Calculated properties

At the rev-vdW-DF2 level, Si$_{2}$Cl$_{6}$ adsorbed on the Si-terminated NiSi$_{2}$(111) surface precovered with 15.6 Si atoms/nm² (in-plane cell area 1.15 nm²) shows an intra-adsorbate Cl–Si bond length of 2.05 Å and an internal Si-Si bond length of the adsorbate of 2.37 Å.